Calculated properties

Task: estimate the HSE06@PBE result for the (001) surface of Ta₂O₅ (space group C2/m) (13.8 Å film).
Answer: electron affinity χ 3.6 eV
In experiments on Ta2O5 (phase not stated), the electron affinity is 3.3 eV.

Task: estimate the DFT (PBE) result for the (11-20) surface of wurtzite InP (space group P63mc) (6.3 Å film).
Answer: electron affinity χ 4.2 eV
In experiments on InP (F-43m), the electron affinity is 4.4 eV (300 K).

Q: What does HSE06@PBE give for the (100) surface of SiGe (space group Pmma) (11.9 Å film, hydrogen-capped)?
A: The electron affinity χ is 3.3 eV.

Q: What does DFT (PBEsol) give for the (10-10) surface of ZnMg₂O₃ (space group P-3m1) (7.8 Å film)?
A: The electron affinity χ is 3.9 eV.